Calculated properties

Formula, Case, Method, Remark, Result
"O vacancy with 2 neighboring O replaced by 2 N, near the a-HfO2/a-InGaZn4O7 interface", "d_int = 0.6 Å (in a-InGaZn4O7, from interface #1)", HSE06, one site in one model; a metastable level; the glass itself may hold the carrier; includes a wider rearrangement of the stack; this method missed its lab check, thermodynamic charge-state transition energy (+1/0) measured from the valence band top of amorphous InGaZn4O7 1.55 eV
Ga-Zn-O in the amorphous phase (Ga:Zn at. ratio 5:1), "Zn atom (bonded to 4 O; to 5 O without the defect; 3.02 Å from the defect) at interstitial H (charge +1; as a hydroxyl; nearest metals Ga at 2.5 Å, Ga at 2.5 Å, Zn at 2.5 Å, Zn at 2.5 Å and Ga at 2.6 Å)", r2SCAN, such values missed their lab check; a learned potential made the glass; includes a lasting rearrangement of the glass, C_Q(⁶⁷Zn) 15.4 MHz; asymmetry parameter of the nuclear quadrupole interaction 0.56
gaseous CrBr2, name: chromium dibromide, ωB97M-V//ωB97X-D3(BJ), not checked against measurements; spin-contaminated, first vertical ionization energy 9.79 eV
α-cristobalite SiO2(101) slab with single (Q3) silanols at a coverage of 4.9 nm⁻², "N atom (in Cl2H2NSi; bonded to 2 H and Si; accepting an H bond from O, donating an H bond to O) of the adsorbed product of the step O-SiCl3* + NH3 → O-SiCl2(NH2)* + HCl (earlier: SiCl4 binds at O-H and loses Cl as HCl), areal coverage of 0.61 per square nanometer", r2SCAN ΔSCF on r2SCAN+rVV10 geometries, not checked against measurements; the product may have lower forms, "N 1s CLS relative to N coordinated to 3 H in an isolated NH3 molecule -0.50 eV; initial-state N 1s chemical shift referenced to N bonded to 3 H atoms in the free NH3 molecule 1.30 eV; N 1s core-level shift minus its initial-state part, relative to N bonded to 3 H in gas-phase NH3 -1.80 eV"